First-principles data

r²SCAN+rVV10 predicts that PaSeCl2 (space group P21/m) has a computed least direct gap of 0.80 eV and a computed band gap with spin-orbit coupling of 0.64 eV.
r²SCAN+U gives MgCrP2O7 (space group C2) a computed least direct gap of 2.27 eV.
hybrid DFT (HSE06) gives TbErAg2S4 (terbium erbium silver sulfide) (space group Cmm2) (remark: 4f levels left out) a computed least direct gap of 2.22 eV.
hybrid DFT (HSE06) gives Nd5O4(TeO3)2Cl3 (space group C2/m) (remark: 4f levels left out) a computed least direct gap of 4.96 eV, a computed band gap with spin-orbit coupling of 4.76 eV and a computed least direct gap with spin-orbit coupling of 4.93 eV.
hybrid DFT (HSE06) predicts that NaAg2CeBr6 (space group R3) has a computed least direct gap of 3.54 eV.
hybrid DFT (HSE06) predicts that Sr2PtBr8 (strontium platinum bromide) (space group C2/m) has a computed least direct gap of 2.35 eV, a computed band gap with spin-orbit coupling of 2.14 eV and a computed least direct gap with spin-orbit coupling of 2.33 eV.
DFT (r2SCAN) predicts that SbO(PO4) (space group P2_12_12_1) has a computed least direct gap of 3.51 eV and a computed band gap with spin-orbit coupling of 3.50 eV.
hybrid DFT (HSE06) gives K3Cm(AsO4)2 (space group P2_1/m) a computed least direct gap of 5.60 eV and a computed band gap with spin-orbit coupling of 4.99 eV.
hybrid DFT (HSE06) gives BaFe2Nb2(PO4)6 (space group R3) a computed least direct gap of 4.17 eV.
hybrid DFT (HSE06) gives ScSeBr (space group Pmmn) a computed least direct gap of 2.41 eV and a computed band gap with spin-orbit coupling of 2.29 eV.
hybrid DFT (HSE06) gives Na2MnCr2O6 (sodium manganese chromium oxide) (space group C2/m) a computed least direct gap of 3.43 eV.
hybrid DFT (HSE06) gives LaFeTeO6 (space group P-31c) a computed least direct gap of 3.84 eV and a computed band gap with spin-orbit coupling of 3.78 eV.
hybrid DFT (HSE06) predicts that MgNiGe2O6 (space group C2/c) has a computed least direct gap of 4.30 eV.
hybrid DFT (HSE06) predicts that Na2Sb(SO4)F3 (space group Cmce) has a computed least direct gap of 6.09 eV, a computed band gap with spin-orbit coupling of 5.94 eV and a computed least direct gap with spin-orbit coupling of 6.03 eV.
hybrid DFT (HSE06) gives BaScOsO6 (barium scandium osmium oxide) (space group P312) a computed least direct gap of 1.10 eV.
hybrid DFT (HSE06) predicts that Li3CuV4O12 (lithium copper vanadium oxide) (space group C2) has a computed least direct gap of 1.97 eV and a computed band gap with spin-orbit coupling of 1.92 eV.